First-principles data

Compound  Space group  System  Functional  Remark  Trap level E_t − E_v (3+/+) [eV]  Trap depth E_c − E_t (3+/+) [eV]  Trap level E_t − E_v (+/-) [eV]  Trap depth E_c − E_t (+/-) [eV]  Trap level E_t − E_v (-/2-) [eV]  Trap depth E_c − E_t (-/2-) [eV]
Zn4P6N12S  I-43m, #217  N-site vacancy  r²SCAN with HSE06 band edges  further charges may be stable  0.34  5.48  3.07  2.75  5.45  0.38